Computed values

Crystal & Symmetry & Functional & Remark & Formation energy from the elements [eV per atom] \\
\hline
AlBN₂ & Cm & LDA & doubtful: it includes the strain energy of another functional's geometry & -1.31 \\